According to DFT-PBEsol, Ta2BS2 (space group R-3m) has a net magnetic moment of 0.00 μB per atom.